{"compound": "Mn at the Σ9 (114)[1-10] symmetric tilt grain boundary in fcc Ir", "system": "substituting for Ir 2.7 Å from the boundary plane, one solute atom per 1.25 nm²", "method": "r2SCAN", "remark": "this method missed its lab check", "segregation energy from a substitutional site in bulk Ir (negative if bound) [eV]": -0.09}
{"compound": "Si at the coincidence interface of Ir(111) with Si-terminated 3C-SiC(111)", "system": "one solute atom per 0.77 nm², matched at 4:3 surface cells, rotated by 30°, SiC strained by 1.9% and 1.9%", "method": "RPBE", "remark": "not checked against measurements; an idealized interface, with no sites tried inside the SiC", "segregation energy from a substitutional site in bulk Ir (negative if bound) (most stable site) [eV]": -0.62}